Computed values

Task: estimate the r²SCAN+rVV10 result for SnGeTe3 [P-31m].
Answer: mean Sn Bader volume 23.9 Å^3, mean Ge Bader volume 20.0 Å^3 and mean Te Bader volume 38.4 Å^3

Q: What does r²SCAN+rVV10 give for C10H8N4O14SYb2 [C2/c]?
A: The average Bader charge of Yb is 2.28 e, the average Bader charge of C is 1.11 e, the average Bader charge of O is -1.32 e, the average Bader charge of N is -1.32 e, the average Bader charge of H is 0.49 e and the average Bader charge of S is 4.06 e.

Task: estimate the r²SCAN+U+rVV10 result for TlMn2Cl5 [Cmcm].
Answer: mean Tl Bader volume 28.9 Å^3, mean Mn Bader volume 11.6 Å^3 and mean Cl Bader volume 28.1 Å^3

Q: What does r2SCAN give for SrFe2Ga9 [P6/mmm]?
A: The N(E_F) is 0.13 per eV per atom.

Q: What does r²SCAN+rVV10 give for C10H9AgF3N3O3S [P-1]?
A: The mean F Bader volume is 14.7 Å^3.

Q: What does r²SCAN+rVV10 give for AgAlBrCl3 [P1]?
A: The energy above hull (E_hull) is 49 meV per atom, the atomisation energy per atom is 3.39 eV/atom and the mass density is 3.21 g/cm3.

Q: What does r2SCAN give for TiNbMo [I4mm]?
A: The average Bader charge of Ti is 0.98 e, the average Bader charge of Nb is 0.03 e and the average Bader charge of Mo is -1.01 e.

Q: What does r2SCAN give for ZnSi64 [P-43m]?
A: The bulk modulus B is 95.4 GPa.

Q: What does r²SCAN+rVV10 give for Tl4MgBr6 [P4/mnc]?
A: The mean Tl Bader volume is 29.7 Å^3, the mean Mg Bader volume is 6.1 Å^3 and the mean Br Bader volume is 35.6 Å^3.

Task: estimate the HSE06 result for Tl4GeSiSe6 [P1].
Answer: calculated energy gap 1.76 eV

Q: What does r²SCAN+U give for AgNiF3 [R-3]?
A: The energy above hull (E_hull) is 39 meV per atom and the mass density is 5.52 g/cm3.

Q: What does r²SCAN+rVV10 give for Cs2PaSe3 [C2/m]?
A: The calculated direct band gap is 0.91 eV and the calculated energy gap including spin-orbit interaction is 0.70 eV.